Computed values

Task: estimate the DD-r2SCANH result for a vanadium dopant on a Ga site in zinc blende GaP (F-43m) (substituted fraction x = 1/27) (remark: doubtful: the step to a band edge, which was taken from another method's bands, may not hold here).
Answer: calculated maximum gap around the Fermi energy 1.789 eV and calculated E_LUMO − E_HOMO 1.789 eV
When undoped GaP (cubic, F-43m) is measured, the band gap is 2.26 eV (300 K).

Task: estimate the r2SCAN meta-GGA result for the point defect Si_Ga in Ga4Ir4Sr3 (I-42m) (substituted fraction x = 1/12).
Answer: DOS near EF (about ±0.4 eV) 0.513 states/eV per atom

Q: What does HSE06 hybrid DFT give for B-Ta2O5?
A: The calculated maximum gap around the Fermi energy is 4.729 eV and the calculated E_LUMO − E_HOMO is 4.729 eV.
As measured, Ta2O5 (phase not stated) has a band gap of 4.0 eV (approximate).

Task: estimate the HSE06 hybrid DFT result for the neutral point defect V_La (next to 14 Ga and 2 Mg) in Ga9La3Mg2 (C2/m) (cell size N_atoms = 28).
Answer: DOS near EF (about ±0.4 eV) 0.323 states/eV per atom

Q: What does WC give for P substituting for Si in a sheet of SiC (4.17% P)?
A: The total spin moment ms of the cell is 0.998 Bohr magnetons and the maximum local spin moment is 0.168 Bohr magnetons.

Q: What does r2SCAN meta-GGA give for the neutral point defect V_Ti (site 2 of 3) in Ti2S3 (P-31c) (Ti-rich limit, 40-atom supercell) (remark: doubtful: it includes the strain energy of another functional's geometry)?
A: The energy of formation is 2.64 eV.

Q: What does DFT (PBEsol) give for the neutral point defect N_i in InAgMg14 (P4/mmm) (cell size N_atoms = 32)?
A: The DOS near EF (about ±0.4 eV) is 0.402 states/eV per atom.

Q: What does HSE06 hybrid DFT give for the (100) surface of SrHfPt (P4/nmm) (9.3 Å film) (remark: doubtful: it includes the strain energy of another functional's geometry)?
A: The specific surface energy is 1.14 J/m^2.

Q: What does HISS give for the (10-10) surface of GaBiTe2 (R-3m) (5.1 Å film)?
A: The electron affinity χ is 4.34 eV.

Task: estimate the HSE06 hybrid DFT result for the neutral point defect v_Co (site 3 of 3) in NiCo3V2Si6 (R3m) (relative to the pure elements, supercell of 36 atoms) (remark: doubtful: it includes the strain energy of another functional's geometry).
Answer: energy of formation 1.93 eV

Q: What does r2SCAN meta-GGA give for the point defect Cd_Ga (site 2 of 4) in Ga4In4N7As (Pm) (doped with 12.5% cadmium)?
A: The lattice parameter a is 6.066 angstrom, the cell length b is 3.378 angstrom, the unit cell dimension c is 11.63 angstrom, the average bond length at the dopant site (4 nearest neighbors) is 2.297 angstrom and the lattice volume change on a per-atom basis is 1.883 %.

Task: estimate the HSEsol result for the (11-20) BeK4P2 surface (R-3m) (slab thickness = 13.8 Å).
Answer: calculated electronic band gap 1.05 eV

Task: estimate the HSE06 hybrid DFT result for the point defect Al_Cd in SnCd2Se4 (I-42m) (substituted fraction x = 1/10).
Answer: calculated maximum gap around the Fermi energy 1.792 eV and calculated E_LUMO − E_HOMO 0.000 eV

Task: estimate the optB86b-vdW result for RhIr27Ti4 (Cmmm).
Answer: DOS near EF (about ±0.4 eV) 0.774 states/eV per atom

Q: What does HSE06 hybrid DFT give for CuAu3 (Cmmm)?
A: The calculated electronic band gap is 0.00 eV.
Experimentally, CuAu3 (ordered L1_2, Pm-3m) has a band gap of 0 eV (metallic, no gap).

Task: estimate the HSE12s result for As substituting for Se in Pb4S3Se (P-1) (1 in 4) (remark: doubtful).
Answer: total spin moment ms of the cell 0.000 Bohr magnetons and maximum local spin moment 0.000 Bohr magnetons

Q: What does HSE06 hybrid DFT give for a (110) film of Cu2PdPt (thickness ~8 Å, Mg replacing the outermost Cu atoms)?
A: The DOS near EF (about ±0.2 eV) is 0.238 states/eV per atom.

Task: estimate the r2SCAN meta-GGA result for the neutral point defect In_i in Al4Ga3InN8 (P1) (relative to the pure elements, supercell of 32 atoms).
Answer: energy of formation 9.93 eV

Q: What does PET-OMat-S (machine-learned potential) give for Ga3SiCP3 (Pm)?
A: The S-wave velocity of the polycrystalline material is 3.914 km/s and the ΘD (elastic) is 495.2 K.

Task: estimate the DFT (PBEsol) result for the (100) Cd3Mg2STe4 surface (Imm2) (slab thickness = 4.5 Å).
Answer: valence band maximum below the vacuum level 5.78 eV

Q: What does DFT (PBEsol) give for the (001) surface of YZr5Zn6 (Immm) (7.1 Å film)?
A: The electron work function is 4.17 eV.

Q: What does HSE06 hybrid DFT give for the (10-10) CuLaMg surface (P-62m) (slab thickness = 13.2 Å)?
A: The electron work function is 2.85 eV.

Q: What does rev-vdW-DF2 give for CuClI (C2/m)?
A: The volume is 25.9 A^3/atom.

Task: estimate the r2SCAN meta-GGA result for the (100) surface of Ta4Cr (I4/m) (7.2 Å film).
Answer: average nearest-neighbour interatomic distance 2.639 angstrom, distance between the top and bottom atomic planes of the slab 6.280 angstrom and minimum atomic pair distance r_min 2.584 angstrom

Q: What does r2SCAN+D3(BJ) give for the point defect F_O (site 3 of 3) in InCuO3 (R3m) (substituted fraction x = 1/21)?
A: The DOS near EF (about ±0.4 eV) is 0.400 states/eV per atom.

Q: What does DFT (PBEsol) give for Mg3Y2Co2 (Cmmm)?
A: The DOS near EF (about ±0.2 eV) is 0.740 states/eV per atom.

Q: What does r2SCAN meta-GGA give for the (101) Au3Ca2Sr surface (P4/mmm) (slab thickness = 13.8 Å)?
A: The DOS near EF (about ±0.2 eV) is 0.645 states/eV per atom.

Q: What does MACE-MPA-0+D3(BJ) (machine-learned potential) give for the neutral point defect V_Mg in Zn2CdMg2O5 (C2) (relative to the pure elements, supercell of 30 atoms)?
A: The energy of formation is 7.48 eV.

Q: What does r2SCAN meta-GGA give for the point defect Sb_Ge in Cu2YMg2Ge2 (R-3m) (substituted fraction x = 1/8)?
A: The energy of substitution is 0.49 eV.

Q: What does HSE06 hybrid DFT give for Mg4As2N (Fmmm)?
A: The calculated electronic band gap is 0.00 eV.

Q: What does r2SCAN+D3(BJ) give for Pt4TiZrHf2S16 (C2/m)?
A: The volume is 20.1 A^3/atom.

Q: What does HSE06 hybrid DFT give for the (100) BiCaO2I surface (I4mm) (slab thickness = 8.0 Å)?
A: The specific surface energy is 0.47 J/m^2.